Computed values

* ZnPd4Sr2Ge3 (#115): PBEsol bulk modulus 95 GPa